Computed values

* P63mc phase of ZnO incorporating 2.6×10²¹ Se atoms per cm³ in place of 6.25% of its O atoms, neutral dopants on a regular lattice, r2SCAN cell of the dopant-free crystal, SOC off: TASK on r²SCAN geometries (remark: not checked against measurements; the valence band edge is ill-defined) calculated mean energy of the lowest impurity band in the gap (above the valence band edge) 0.06 eV, calculated bottom of the lowest impurity band in the gap (above the valence band edge) -0.13 eV, calculated top of the lowest impurity band in the gap (above the valence band edge) 0.64 eV, filling of the lowest impurity band in the gap 100 %, share on Se of the lowest impurity band in the gap 25 %, share on Se's neighbors of the lowest impurity band in the gap 22 %
* SiC (polytype 3C, space group F-43m, dopant Sn, C-site dopant occupancy 3.12%, concentration 1.5×10²¹ cm⁻³), neutral dopants on a regular lattice, r2SCAN cell of the dopant-free crystal, SOC off: LAK on r²SCAN geometries (remark: not checked against measurements; the valence band edge is ill-defined) calculated mean energy of the lowest impurity band in the gap (above the valence band edge) 0.59 eV, calculated bottom of the lowest impurity band in the gap (above the valence band edge) 0.43 eV, calculated top of the lowest impurity band in the gap (above the valence band edge) 1.10 eV, filling of the lowest impurity band in the gap 100 %, share on Sn of the lowest impurity band in the gap 35 %, share on Sn's neighbors of the lowest impurity band in the gap 22 %
* Se-doped InGaZnO4 (R3m, 6.25% of O sites substituted, 3.1×10²¹ cm⁻³), crystal with Ga and Zn in separate layers, periodic array of neutral dopants, site beside 1 Ga and 3 Zn, at the undoped r2SCAN lattice, site symmetry 3m, no spin-orbit coupling: LAK on r²SCAN geometries (remark: not checked against measurements; another form is close in energy, and other methods may prefer it; the valence band edge is ill-defined) calculated mean energy of the lowest impurity band in the gap (above the valence band edge) 0.16 eV, calculated bottom of the lowest impurity band in the gap (above the valence band edge) 0.01 eV, calculated top of the lowest impurity band in the gap (above the valence band edge) 0.65 eV, filling of the lowest impurity band in the gap 100 %, share on Se of the lowest impurity band in the gap 30 %, share on Se's neighbors of the lowest impurity band in the gap 19 %
* 4H-SiC (P63mc) with Te on 2.78% of the C sites (1.3×10²¹ cm⁻³), periodic array of neutral dopants, site beside 4 Si (hexagonal), at the undoped r2SCAN lattice, site symmetry m, no spin-orbit coupling: LAK on r²SCAN geometries (remark: not checked against measurements; another form is close in energy, and other methods may prefer it; the valence band edge is ill-defined) calculated mean energy of the lowest impurity band in the gap (above the valence band edge) 0.17 eV, calculated bottom of the lowest impurity band in the gap (above the valence band edge) -0.21 eV, calculated top of the lowest impurity band in the gap (above the valence band edge) 0.56 eV, filling of the lowest impurity band in the gap 100 %, share on Te of the lowest impurity band in the gap 27 %, share on Te's neighbors of the lowest impurity band in the gap 8 %
* 4H polytype of SiC (P6₃mc) with tin substituted for 6.25% of its carbon atoms (3.0×10²¹ dopants per cm³), periodically repeated neutral dopants, h site coordinated by 4 Si, r2SCAN lattice constants of the pristine host, site symmetry 3m, no SOC: TASK on r²SCAN geometries (remark: not checked against measurements; another form is close in energy, and other methods may prefer it; the doped cell is a semimetal) calculated mean energy of the lowest impurity band in the gap (above the valence band edge) 1.20 eV, calculated bottom of the lowest impurity band in the gap (above the valence band edge) 0.78 eV, calculated top of the lowest impurity band in the gap (above the valence band edge) 1.66 eV, filling of the lowest impurity band in the gap 100 %, share on Sn of the lowest impurity band in the gap 34 %, share on Sn's neighbors of the lowest impurity band in the gap 21 %
* β-Ga2O3:I (C2/m) with [I] = 1.6×10²¹ cm⁻³ (2.78% of the O sites), periodic array of neutral dopants, site beside 3 Ga (1 of them tetrahedral), at the undoped r2SCAN lattice, no spin-orbit coupling: TASK on r²SCAN geometries (remark: not checked against measurements; forms that distort the whole host were lower; the valence band edge is ill-defined) calculated mean energy of the lowest impurity band in the gap (above the valence band edge) 0.45 eV, calculated bottom of the lowest impurity band in the gap (above the valence band edge) 0.20 eV, calculated top of the lowest impurity band in the gap (above the valence band edge) 0.70 eV, filling of the lowest impurity band in the gap 100 %, share on I of the lowest impurity band in the gap 35 %, share on I's neighbors of the lowest impurity band in the gap 5 %